Computed values

Within PET-MAD-S 1.6 (machine-learned potential), Rb3YCl6 (R-3, No. 148) is found to have a compression modulus of 14 GPa.

Within DFT (PBEsol), TaNi2B2 (I4/mmm, No. 139) is found to have a compression modulus of 300 GPa.

AgIn2Sn (Cm, No. 8) was studied in PET-OMAD-S (machine-learned potential), where its compression modulus equals 52 GPa.

Within rVV10, MgSc2Te4 (R-3m, No. 166) is found to have a compression modulus of 34 GPa.

Within HSE06+D3(BJ), CdHgSb4S8 (C2/m, No. 12) is found to have a compression modulus of 38 GPa.

ZrV2C2 (Immm, No. 71) was studied in PET-MAD-S 1.6 (machine-learned potential), where its compression modulus equals 177 GPa.

Within DFT (PBEsol), SrLaAuGa (F-43m) is found to have a compression modulus of 54 GPa.

Ba2ZrSnO6 (P4/mmm, No. 123) was studied in DFT (PBEsol), where its compression modulus equals 158 GPa.

CaThF6 (Fm-3m, No. 225) was studied in DFT (PBEsol), where its compression modulus equals 54 GPa.

AgICl6 (Fm-3m, No. 225) was studied in DFT-LDA, where its compression modulus equals 39 GPa.

ZrTi2AgIn2 (I4/mmm, No. 139) was studied in DFT (PBEsol), where its compression modulus equals 112 GPa.

Within DFT (PBEsol), CsPbSe3 (P-1) is found to have a compression modulus of 14 GPa.

ordered Zr2Si0.25Ge0.75 (P422, No. 89) was studied in DFT (PBEsol), where its compression modulus equals 130 GPa.

K2ThSnSe4 (P2/m, No. 10) was studied in DFT (PBEsol), where its compression modulus equals 35 GPa.

VTa2Nb2 (C2/m) was studied in PET-OMAD-S (machine-learned potential), where its compression modulus equals 160 GPa.

Na2CdGeSe4 (I-4, No. 82) was studied in PET-MAD-S 1.6 (machine-learned potential), where its compression modulus equals 28 GPa.

LiHfPtIn (F-43m, No. 216) was studied in MACE-MPA-0 (machine-learned potential), where its compression modulus equals 141 GPa.

Within DFT (PBEsol), Ti2NbFe2Pd (I4/mmm, No. 139) is found to have a compression modulus of 203 GPa.

CuHg2InSe4 (I-4, No. 82) was studied in DFT (PBEsol), where its compression modulus equals 57 GPa.

half-Heusler TiPdGe was studied in DFT (PBEsol), where its compression modulus equals 150 GPa.

CsCu3Se2 (P-3m1) was studied in DFT (PBEsol), where its compression modulus equals 19 GPa.

HfTaTi2N4 (Pmm2, No. 25) was studied in DFT (PBEsol), where its compression modulus equals 301 GPa.

BaCaSbF (P4/nmm, No. 129) was studied in DFT (PBEsol), where its compression modulus equals 35 GPa.

Within EAM (force field), Mo2Co5Pt (Amm2) (remark: doubtful: it relaxed to a cell whose proportions differ from the given one's by over 8%) is found to have a compression modulus of 167 GPa.